Calculated properties

Within rev-vdW-DF2//r2SCAN+rVV10, the etch step (*Si)SiH(OH)2 + H2O(g) → *SiH + SiH(OH)3(g) (H2O breaking the last Si-Si back bond) on Si(111), with one H on each top Si atom (1.15 nm² cell) (remark: r2SCAN+rVV10 missed its lab check on barriers) is found to have an activation energy from the adsorbed state of 1.29 eV, a transition-state energy relative to the separated reactants of 0.89 eV and a barrier for the reverse step, starting from the adsorbed products of 1.90 eV. Within RPBE//r2SCAN+rVV10, the etch step (*O)2Si(CH3)2 + HF(g) + H2O(g) → (*O)2SiF(CH3) + CH4(g) + H2O(g) (HF replacing CH3, with H2O as the proton's relay) on amorphous SiO2 with 4.1 Si-CH3 per nm² (at the Si that starts bonded to O at 1.64, O at 1.65, C at 1.84 and C at 1.85 Å, whose 1.85 Å bond breaks, 1.45 nm² cell) (remark: r2SCAN+rVV10 missed its lab check on barriers; may include the release of crowding strain; one patch of a glass that a learned potential made; one site of one small amorphous model) is found to have an activation energy from the adsorbed state of 2.44 eV, a transition-state energy relative to the separated reactants of 2.02 eV and a ΔE‡_rev (adsorbed products → TS) of 3.53 eV. Within HSE06-D3(BJ)//r2SCAN+rVV10, the etch step (*Ge)2(*SiH)GeH + NF2(g) → (*Ge)2(*SiH)Ge• + NHF2(g) (NF2• taking H) on Si0.5Ge0.5(100)-(2×1), with one H on each dimer atom (1.22 nm² cell) (remark: this method missed its lab check on barriers; one random arrangement of the alloy; semilocal DFT tends to lower or remove radicals' barriers) is found to have an activation energy from the adsorbed state of 0.37 eV, a transition-state energy relative to the separated reactants of 0.26 eV, a ΔE‡_rev (adsorbed products → TS) of 0.64 eV and an effective activation energy Ea,eff (largest rise from any state to any subsequent state, desorption included) of 0.37 eV. The reaction O-H* + Hf(NO3)4 → O-Hf(NO3)3* + HNO3 on (0001) surface of β-Si3N4 with 6.0 OH and 6.0 NH groups per square nanometre (1.50 nm² supercell) was studied in optB88-vdW//r2SCAN+rVV10 (remark: r2SCAN+rVV10 missed its lab check on barriers; includes a surface proton's move; the slab has a lower form), where its activation barrier from the adsorbed state equals 1.10 eV.